Calculated properties

Compound & Symmetry & Method & Result \\
\hline
tetragonal In$_{6}$Ba$_{11}$O$_{3}$ & No. 140 & r2SCAN & electrons per atom (filled shells, Ba 5p) 5.9; band centre from the Fermi level (filled shells, Ba 5p) -14.02 eV; electrons per atom (filled shells, In 5s) 1.5; band centre from the Fermi level (filled shells, In 5s) -4.94 eV; electrons per atom (filled shells, In 5p) 2.9; band centre from the Fermi level (filled shells, In 5p) -0.86 eV \\
rhombohedral RhCr$_{3}$Te$_{8}$ & No. 166 & r2SCAN+rVV10 & net magnetic moment 0.6 μB/atom \\
orthorhombic NiTmC$_{2}$ & No. 38 & r2SCAN & shear modulus 110 GPa; Young's modulus 273 GPa; Poisson ratio 0.24; density 9.03 g/cm³; hydrostatic bulk modulus 167 GPa; universal anisotropy index 0.44 \\
MnTaV2O8 & Cmmm & r2SCAN+U & other spins edge below the valence band top 1.02 eV; other spins edge above the conduction band bottom 1.03 eV \\